{"compound": "Ir2CoPdSi2", "space_group": "No. 156", "system": "(0001) in-plane biaxial strain of -3%", "method": "SOGGA", "total magnetic moment per atom [μ_B/atom]": 0.1}
{"compound": "ordered Sr0.5Ca0.5Pd4Sn2", "space_group": "No. 97", "method": "HSE06", "remark": "doubtful: it includes the strain energy of another functional's geometry", "ΔH_f [eV/atom]": -0.8}
{"compound": "sodium hydrogen selenide", "space_group": "No. 129", "method": "optB88-vdW", "ΔH_f [eV/atom]": -0.7, "experimental value": "NaHSe (II, R-3m): formation enthalpy = -27.8 kcal/mol"}
{"compound": "Ti4AgAl5", "space_group": "No. 123", "method": "r2SCAN", "ΔH_f [eV/atom]": -0.4}
{"compound": "Ti6W5Ru", "space_group": "Immm", "method": "SevenNet-l3i5 (machine-learned potential)", "ΔH_f [eV/atom]": -0.2}
{"compound": "Mn3CoNi4", "space_group": "No. 123", "system": "(001) in-plane biaxial strain of +3%", "method": "PBEsol", "density of states within about 0.2 eV of the Fermi energy [states/eV per atom]": 1.412, "DOS spin polarization near E_F [%]": 9.39, "maximum local spin moment [μ_B]": 2.012, "direction-averaged in-plane stress σ_ip (positive for tension) [GPa]": 7.135}
{"compound": "VMnFeIn", "space_group": "No. 216", "method": "r2SCAN", "remark": "doubtful", "calculated energy band gap [eV]": 0.0}
{"compound": "molybdenum diphosphide", "space_group": "No. 36", "system": "(001) in-plane biaxial strain of +0.8%", "method": "SG4", "average volume per atom [Å^3/atom]": 14}
{"compound": "C18H4Cl4As4S4", "space_group": "P-1", "system": "+1.5% uniaxial strain along [001]", "method": "r²SCAN+D3(BJ)", "d_max from C to its first coordination shell [Å]": 1.397, "average strain perpendicular to the loading direction [%]": -0.572}
{"compound": "TiNi2Sb", "space_group": "Fm-3m", "system": "on the lattice of ZrNi2Sb", "method": "PBEsol", "total magnetic moment per atom [μ_B/atom]": 0.0}
{"compound": "WMoO6", "space_group": "R3m", "system": "-1% biaxial strain in the (0001) plane", "method": "r2SCAN", "remark": "doubtful", "directional harmonic mean hole mass ⟨1/m_h*⟩⁻¹ [mₑ]": 1.652}
{"compound": "Sr2CaIrS6", "space_group": "P21/c", "method": "MACE-MPA-0 (machine-learned potential)", "remark": "without LO-TO splitting", "highest-frequency Γ mode without LO–TO splitting [cm^-1]": 400}